Simulation summary

We ran N12 on I_{Se} (7-fold site) in Rb2Se4Sn2Sr in C2/m (substituted fraction x = 1/12) (remark: doubtful) and found that its calculated largest spacing between adjacent energy levels near the Fermi level is 0.524 eV. We ran LDA on neutral V_{Pb} in O4PbSe in P21/c (24-site supercell, all Δμ = 0 relative to the elemental phases) (remark: doubtful: it includes the strain energy of another functional's geometry) and found that its defect formation energy is 6.38 eV. We ran PBEsol on Zr_{V} in B6ScV2 in P6/mmm (substituted fraction x = 1/12) and found that its N(E) within ~0.4 eV of E_F is 0.297 states/eV per atom. We ran HSE06 on Al6Co2Ni3Ru in Pmm2 and found that its E_f is -0.71 eV/atom.